DFT results

LAK on r2SCAN geometries run on InGaZnO4 in the amorphous phase, In atom (bonded to 5 O; 3.16 Å from the defect) at an O vacancy (charge +2; the missing O was bonded to 3 In; nearest metals In at 2.1 Å, In at 2.2 Å, In at 2.2 Å, Zn at 3.0 Å and In at 3.2 Å) (remark: such values missed their lab check, which had only other elements; a learned potential made the glass) finished: C_Q(¹¹⁵In) = 189 MHz